DFT results

crystal	symmetry	system	method	result	measured
bixbyite aluminium oxide	-	-	DFT (r2SCAN)	⟨γ⟩_Wulff 1.24 J m-2; flatness of the Wulff construction 1; elongation of the crystal's equilibrium form 1; formation energy at a particle size of 5 nm -3.171 eV/atom	Al2O3 (phase not stated): mean surface energy 0.905 J/m² (face)
Mn17O4(AsO6)2(AsO4)4(001) surface	P-1, No. 2	slab: large	the study of adsorption in HSE06+D4 (starting from r2SCAN's structures)	energy of adsorption of hydrogen from D4-corrected HSE06 -1.28 eV	-